trigonal K3ScB2O6 (space group P-3m1, #164) | r2SCAN meta-GGA | electron density of states mass 0.69 m_e | effective density of conduction states at 300 K 1.4e+19 per cm³ | distance to the next conduction band 1.07 eV | hole mass 1.8 m_e | hole density of states mass 3.5 m_e | effective density of valence states at 300 K 1.6e+20 per cm³
orthorhombic TiCsON (space group Pca2_1, #29) | r2SCAN meta-GGA | electron density of states mass 3.9 m_e | effective density of conduction states at 300 K 2e+20 per cm³ | distance to the next conduction band 0.31 eV | hole mass 4.4 m_e | hole density of states mass 8.4 m_e | effective density of valence states at 300 K 6.1e+20 per cm³
monoclinic H2ClI (space group Cm, #8) | r2SCAN+rVV10 | electron density of states mass 0.99 m_e | effective density of conduction states at 300 K 2.5e+19 per cm³ | distance to the next conduction band 0.84 eV | hole mass 1.3 m_e | hole density of states mass 2.5 m_e | effective density of valence states at 300 K 1e+20 per cm³
tetragonal calcium squarate (CaC4O4) (space group I4_1/amd, #141) | r2SCAN meta-GGA | electron density of states mass 4.3 m_e | effective density of conduction states at 300 K 2.2e+20 per cm³ | distance to the next conduction band 0.00 eV | hole mass 4.1 m_e | hole density of states mass 12 m_e | effective density of valence states at 300 K 9.9e+20 per cm³